Calculated properties

tetragonal Pt2Si2Th (space group I4/mmm) | AM05 | density of states within about 0.2 eV of the Fermi level 0.493 states/eV per atom
HfZrTiN3 (space group P3m1) | DFT-LDA | density of states within about 0.2 eV of the Fermi level 0.337 states/eV per atom
rhombohedral GeSb2Te4 (space group R-3m), uniaxial strain ∥ [1-100]: -1.5% | r2SCAN meta-GGA | density of states within about 0.2 eV of the Fermi level 0.312 states/eV per atom
monoclinic BaBiO3 (space group C2/m), biaxial ε_∥ = +1%, (100) plane | DFT (PBEsol) | density of states within about 0.2 eV of the Fermi level 0.039 states/eV per atom
orthorhombic PdPtSn2 (space group Pmn21), sheared by +3% between the [010] and [100] axes | DFT (PBEsol) | density of states within about 0.2 eV of the Fermi level 0.250 states/eV per atom | energy relative to the unstrained cell 4.347 meV/atom | shear stress 2.411 GPa
orthorhombic Hf2MoSi4Ti (space group Pmmm) | revPBE | density of states within about 0.2 eV of the Fermi level 0.597 states/eV per atom
rocksalt CTa (space group Fm-3m), uniaxial strain ∥ [001]: +1.5% | DFT (PBE) | density of states within about 0.2 eV of the Fermi level 0.321 states/eV per atom | mean Fermi velocity 9.499 10⁵ m/s | energy relative to the unstrained cell 5.648 meV/atom | uniaxial stress, positive in tension 10.51 GPa
tetragonal AlLa2MnO6 (space group P4/mmm), pressurized to 8 GPa | DFT (PBEsol) | density of states within about 0.2 eV of the Fermi level 0.246 states/eV per atom | largest spin moment on one atom 2.908 μB
tetragonal BaCa2PbS (space group P4/mmm) | DFT (PBE) (remark: doubtful) | density of states within about 0.2 eV of the Fermi level 0.185 states/eV per atom
TaW2Mo (space group P2/m) | DFT (PBEsol) | density of states within about 0.2 eV of the Fermi level 0.378 states/eV per atom | mean Fermi velocity 7.588 10⁵ m/s
α-Ta | DFT (PBE) | density of states within about 0.2 eV of the Fermi level 1.346 states/eV per atom | mean Fermi velocity 5.890 10⁵ m/s
hexagonal Pt2Si3 (space group P63/mmc), +2.4% biaxial strain parallel to (0001), zero out-of-plane strain | DFT (PBE) | density of states within about 0.2 eV of the Fermi level 0.332 states/eV per atom | energy relative to the unstrained cell 20.26 meV/atom | mean in-plane stress, positive in tension 7.787 GPa
trigonal Pt2Rh (space group P-3m1), +2.25% biaxial strain parallel to (0001), zero out-of-plane strain | DFT (PBE) | density of states within about 0.2 eV of the Fermi level 2.013 states/eV per atom | mean Fermi velocity 3.359 10⁵ m/s | energy relative to the unstrained cell 24.33 meV/atom | mean in-plane stress, positive in tension 10.92 GPa
monoclinic BrGaMnSe2 (space group P2/m) | DFT-LDA (remark: not the ground state) | density of states within about 0.2 eV of the Fermi level 0.268 states/eV per atom | spin polarisation near the Fermi level 19.65 % | largest spin moment on one atom 4.205 μB
hexagonal LaPb2Ru3 (space group P6/mmm) | RPBE | density of states within about 0.2 eV of the Fermi level 1.169 states/eV per atom | spin polarisation near the Fermi level -23.97 % | largest spin moment on one atom 0.417 μB
orthorhombic Fe3Ni5 (space group Pmm2), biaxial ε_∥ = -1%, (001) plane | DFT-LDA | density of states within about 0.2 eV of the Fermi level 1.016 states/eV per atom | spin polarisation near the Fermi level -61.60 % | largest spin moment on one atom 2.563 μB
rhombohedral ReSSe (space group R3m) | DFT-LDA | density of states within about 0.2 eV of the Fermi level 0.648 states/eV per atom | mean Fermi velocity 3.706 10⁵ m/s
Nb2CGa MAX phase (space group P63/mmc) | DFT (PBEsol) | density of states within about 0.2 eV of the Fermi level 0.420 states/eV per atom
trigonal HfS2Se2W (space group P3m1) | r2SCAN meta-GGA | density of states within about 0.2 eV of the Fermi level 0.128 states/eV per atom
hexagonal AlCNbTi (space group P-6m2), biaxial ε_∥ = -1%, (0001) plane | PW91 | density of states within about 0.2 eV of the Fermi level 0.340 states/eV per atom
orthorhombic Si4Ta2TiV (space group Pmm2) | DFT (PBEsol) | density of states within about 0.2 eV of the Fermi level 0.469 states/eV per atom
monoclinic AsNb2P3Ta2 (space group Cm) | optB88-vdW (remark: doubtful) | density of states within about 0.2 eV of the Fermi level 0.132 states/eV per atom
PdTe2 (space group P-3m1), -1% biaxial strain in the (0001) plane | r2SCAN meta-GGA | density of states within about 0.2 eV of the Fermi level 0.473 states/eV per atom
cubic Br3GaLa3 (space group Pm-3m) | WC | density of states within about 0.2 eV of the Fermi level 0.318 states/eV per atom